Calculated properties

According to DFT (r2SCAN), OsIrAl2 (331) [Fm-3m] has a work function φ of 4.95 eV.
According to r²SCANh, Zn32O15Se16S [I-4] has a heat of formation of -1.16 eV per atom.
According to the study of a defect (r²SCAN, against HSE06's band edges), Co_{i} in AgZn3InS5 [P1] has a defect formation energy at mid-gap under the most favorable growth conditions of 2.03 eV and a midgap interstitial formation energy E_form relative to the elemental phase of 1.68 eV.
At the hybrid DFT (HSE06) level, KLaSe2 [R-3m] shows a theoretical band-gap energy of 3.03 eV.